DFT results

HSE06 predicts that Er₂O₂Se(0001) in #164 (top layer O, then Er, from the bulk band edges) (remark: 4f levels left out) has an electron affinity (EA) of 1.88 eV.
r2SCAN with HSE06 band edges predicts that Al replacing Si (AlSi) in K-phase YSiO₂N in #15 (8f (0.2, 0.21, 0.12), growth conditions giving the lowest defect formation energy) (remark: further charges may be stable; By its imaginary polar vibration the perfect crystal would distort at 0 K, and these numbers are for the undistorted form) has a formation energy at the VBM for charge state 0 of 3.06 eV and a formation energy at the VBM for charge state -1 of 4.12 eV.
r2SCAN+rVV10 gives a self-localized hole in orthorhombic GeS₂ a polaron binding energy of 0.17 eV, a height of the level above the top of the valence band of 0.66 eV and a strain energy of the distorted lattice of 0.49 eV.
r²SCAN predicts that M-type LuTaO₄(111̄) (top layer O, then Lu) has a change in distance of the outermost O atoms from the slab midplane on relaxation of -0.05 Å.
r2SCAN+U predicts that the (001) surface of Ba6Mn5O16 in Cmce (ending in half a plane of O over Mn) has a change in distance of the outermost O atoms from the slab midplane on relaxation of -0.31 Å.
r2SCAN+rVV10 with HSE06 band edges predicts that a Se-on-As antisite (SeAs) in SbAsSe₃ in #62 (remark: further charges may be stable) has a (+1/-1) transition level above the valence band of 0.56 eV and a (+1/-1) transition level below the conduction band of 0.38 eV.
r2SCAN+rVV10 predicts that the (100) surface of MnW2Se2S4 in Pc (ending in S over W, S and S, from the bulk band edges) has an electron affinity (EA) of 4.62 eV.
r2SCAN with HSE06 band edges predicts that N replacing O (NO) in Zn₄O(AsO₄)₂ in #14 (4e site at (0.28, 0.18, 0.15), most favorable growth conditions for the defect) has a formation energy with the Fermi level at midgap of 3.58 eV.
HSE06 gives a random solid solution of Zn₀.₃₇₁Cd₀.₆₂₉Se in #216 a theoretical band gap including spin-orbit coupling of 1.67 eV and a theoretical bowing parameter b of the energy gap of 0.39 eV.
r2SCAN with HSE06 band edges predicts that Al replacing Ge (AlGe) in SrGeTeO₆ in #149 (remark: further charges may be stable) has a 300 K emission peak width (FWHM) for capture of a CBM electron by the 0 charge state of 0.85 eV.
r2SCAN with HSE06 band edges gives Ho replacing Sr (HoSr) in SrCuInS₃ in #11 (remark: further charges may be stable) a number of unpaired electrons outside 4f shells in charge state +1 of 0.00 and a number of unpaired electrons outside 4f shells in charge state 0 of 1.
r2SCAN with HSE06 band edges gives interstitial H in CdZnS2 in P-4m2 (in the growth that favours it most) a formation energy with the Fermi level at midgap of 1.50 eV.